[MACE-MPA-0 (machine-learned potential)] cubic VCoSi in F4̄3m: isotropic shear modulus μ (Hill approximation) = 73.23 GPa, modulus of elasticity (Hill average) = 195.0 GPa, C11 = 286.5 GPa, C12 = 146.4 GPa, C44 = 75.44 GPa, Poisson's ratio (Voigt–Reuss–Hill average) = 0.332